First-principles data

Task: estimate the harmonic transition-state theory on rev-vdW-DF2 result for the dissociation step *CNH → *NH + *C on the (10-15) facet of Ru (remark: this method missed its lab check on barriers).
Answer: log10 of the forward rate constant in s⁻¹ at 200 °C 1.8, log10 of the forward rate constant in s⁻¹ at 300 °C 3.8, log10 of the forward rate constant in s⁻¹ at 400 °C 5.2 and log10 of the backward rate constant in site⁻¹ s⁻¹ at 300 °C and unit coverages 3.5

Q: What does harmonic transition-state theory on rev-vdW-DF2 give for the reaction H2* → 2 H* on Mo(110) precovered with 2.3 PhEt per nm² (1.75 nm² cell, PhEt: ethylbenzene) (remark: this method missed its lab check on clean surfaces' barriers; it may split as it lands)?
A: The log10 of the forward rate constant in s⁻¹ at 200 °C is 12.6, the log10 of the forward rate constant in s⁻¹ at 300 °C is 12.7 and the log10 of the forward rate constant in s⁻¹ at 400 °C is 12.7.